When a C atom (bonded to 3 H and Al; one of 2 alike) of intact adsorbed AlMe2Cl on am-SiO<sub>2</sub> with a surface F concentration of 4.1 at./nm² (coverage = 0.69/nm2) is calculated with r2SCAN ΔSCF on r2SCAN+rVV10 geometries (remark: not checked against measurements; one small patch, and a learned potential made the glass; the surface is metastable, as it has a lower form; at best metastable, as a reacted form is lower), the C 1s core-electron binding energy shift (ΔCEBE) relative to C attached to 3 H and Al in an isolated (CH3)2AlCl molecule is -0.90 eV, the ground-state (initial-state) contribution to the C 1s CLS relative to C bonded to 3 H and Al in gas-phase AlMe2Cl is -0.34 eV and the screening (final-state) component of the C 1s XPS shift relative to C bonded to 3 H and Al in free Me2AlCl molecules is -0.56 eV. When a C atom (bonded to 1 C at 1.64 Å and 3 Si at 1.91 to 1.94 Å; 1.5 Å from the defect's centre; 1.3 Å into the 4H-SiC from the interface at the Si face (0001) of 4H-SiC) at a regular C-C bond with added NH (charge 0; 0.1 Å into the 4H-SiC from the interface at the Si face (0001) of 4H-SiC) in a stack of SiO<sub>2</sub>/4H-SiC (polar faces, model 4) is calculated with HSE06 ΔSCF (remark: atoms' shifts narrowly missed their lab check; one small model of the interface; a bond of the stack has broken; the named bond stays whole, and another breaks), the C 1s core-level shift relative to the mean binding energy inside defect-free 4H-SiC is 0.66 eV. When a C atom (bonded to 4 C; C-C 1.52 to 1.54 Å) of intact adsorbed 2,2,6,6-tetramethyl-3,5-heptanedione (enol) on bare Ru(0001) (coverage 0.63 per nm²) is calculated with PBEsol ΔSCF on r2SCAN+rVV10 geometries (remark: not checked against measurements), the core-level C 1s binding-energy shift (relative to C bonded to 4 C in gaseous Hthd, 1.51, 1.53, 1.54 and 1.54 Å from its heavy neighbours, after adding the adsorbate-free surface's work function) is -0.63 eV. We ran r2SCAN ΔSCF on r2SCAN+rVV10 geometries on a C atom (in C2H5; bonded to 2 H and C, and to Si of the surface) of reacted C2H6 (split into C2H5 (on Si) and H (on N)) on clean (0001) surface of β-Si<sub>3</sub>N<sub>4</sub> (coverage = 0.67/nm2) (remark: not checked against measurements; the surface is metastable, as it has a lower form; other products may be lower) and found that its BE(C 1s) − BE(C 1s, C bonded to 3 H and C in C<sub>2</sub>H<sub>6</sub> gas) is -1.60 eV, its C 1s chemical shift in the initial-state approximation, referenced to carbon bonded to 3 H and one C in the free C<sub>2</sub>H<sub>6</sub> molecule is 0.36 eV and its final-state contribution to the C 1s core-level shift relative to C bonded to 3 H and C in gas-phase C<sub>2</sub>H<sub>6</sub> is -1.96 eV. When a C atom (in C5H7O2; bonded to 3 H and C; one of 2 alike) of reacted acetylacetone (enol) (split into C5H7O2 (on Hf) and H (on O)) on hydroxylated monoclinic HfO2(001), with 7.6 bridging OH per nm² (coverage 0.95 per nm²) is calculated with HSE06 ΔSCF on r2SCAN+rVV10 geometries (remark: not checked against measurements; other products may be lower), the core-level C 1s binding-energy shift relative to C bonded to 3 H and C in gaseous Hacac, a mean over 2 such atoms is -1.16 eV. We ran r2SCAN ΔSCF on r2SCAN+rVV10 geometries on a C atom (in C9H24HfN3; bonded to 3 H and N; one of 3 alike) of the adsorbed product of the step Si-H* + Hf(NEtMe)4 → Si-Hf(NEtMe)3* + HNEtMe on H–Si(111) (one Si–H bond per top-layer atom) (coverage = 0.87/nm2) (remark: not checked against measurements; the product may have lower forms) and found that its C 1s CLS referenced to C bonded to 3 H and N in free Hf(NMeEt)4, average of 4 like atoms is -0.14 eV, its initial-state C 1s chemical shift relative to C bonded to 3 H and N in gaseous Hf(NEtMe)4, averaged over 4 such sites is 1.10 eV and its final-state relaxation contribution to the C 1s BE shift with respect to C bonded to 3 H and N in the gas-phase tetrakis(ethylmethylamido)hafnium molecule, averaged over 4 such atoms is -1.24 eV.